## orthorhombic PtPdSiGe [Pmc2$_{1}$]
MACE-MPA-0 (machine-learned potential) results
compression modulus: 144 GPa